Calculated properties

GeN₄Si₂ (space group No. 74)
functional: GGA-PBE
density: 4.856 g/cm³
mean distance to the nearest neighbour: 1.838 Å
lattice constant a: 5.623 Å
lattice constant b: 5.643 Å
lattice constant c: 7.967 Å
mean distance from Ge to its 4 nearest neighbours: 1.973 Å